{"compound": "La₃Te₂S", "space_group": "P-3m1", "method": "r2SCAN+rVV10", "D(E_F) [per eV per atom]": 0.66}